{"compound": "Ti2AgPdGa2", "space_group": "P-6m2, #187", "system": "P = 12 GPa", "method": "r²SCAN", "lowest optical phonon at the zone centre (negative if imaginary) [cm⁻¹]": 83.76}
{"compound": "LaPt2Zn2", "space_group": "P4/mmm, #123", "method": "vdW-DF3-opt2", "lowest optical phonon at the zone centre (negative if imaginary) [cm⁻¹]": 66.24}
{"compound": "LiScSn2O6", "space_group": "R3", "system": "-2.4% uniaxial strain along [0001]", "method": "HSE06", "lowest optical phonon at the zone centre (negative if imaginary) [cm⁻¹]": 179.0}
{"compound": "SrAsH", "space_group": "P21/m", "system": "+0.8% biaxial strain in the (010) plane", "method": "PBEsol", "lowest optical phonon at the zone centre (negative if imaginary) [cm⁻¹]": 59.54}
{"compound": "SnS2", "space_group": "R-3m", "system": "+1.5% uniaxial strain along [1-100]", "method": "r²SCAN+D3(BJ)", "lowest optical phonon at the zone centre (negative if imaginary) [cm⁻¹]": 22.95}
{"compound": "Zr5Ir", "space_group": "Cmmm", "method": "r²SCAN", "lowest optical phonon at the zone centre (negative if imaginary) [cm⁻¹]": 47.36}
{"compound": "ordered Cs0.5Rb0.5NaS", "space_group": "P4mm, #99", "method": "vdW-DF2", "lowest optical phonon at the zone centre (negative if imaginary) [cm⁻¹]": 57.89}
{"compound": "TaNO", "space_group": "C2/m", "system": "-2.4% biaxial strain in the (100) plane", "method": "r²SCAN", "lowest optical phonon at the zone centre (negative if imaginary) [cm⁻¹]": 76.48, "mean electronic relative permittivity": 6.687, "long-wavelength refractive index (mean over directions)": 2.586}
{"compound": "Ti2MnFeRu4", "space_group": "I4/mmm, #139", "method": "PET-OMat-S (machine-learned potential)", "lowest optical phonon at the zone centre (negative if imaginary) [cm⁻¹]": 97.24}
{"compound": "CaZn2SeO6", "space_group": "R3, #146", "method": "PBEsol", "lowest optical phonon at the zone centre (negative if imaginary) [cm⁻¹]": 98.93, "mean electronic relative permittivity": 4.428, "long-wavelength refractive index (mean over directions)": 2.104, "birefringence (extraordinary less ordinary index)": -0.043}
{"compound": "In2GaPSb2", "space_group": "P3m1, #156", "method": "r²SCAN", "lowest optical phonon at the zone centre (negative if imaginary) [cm⁻¹]": 37.43, "mean lattice thermal conductivity at 300 K [W/(m K)]": 15.81, "lattice thermal conductivity across the c axis at 300 K [W/(m K)]": 16.55, "lattice thermal conductivity along the c axis at 300 K [W/(m K)]": 14.33, "mean lattice thermal conductivity at 300 K with a single isotope of each element [W/(m K)]": 15.97}
{"compound": "tungsten dioxide", "space_group": "Fm-3m, #225", "system": "+1% biaxial strain parallel to (001)", "method": "HSE06", "lowest optical phonon at the zone centre (negative if imaginary) [cm⁻¹]": -144.5}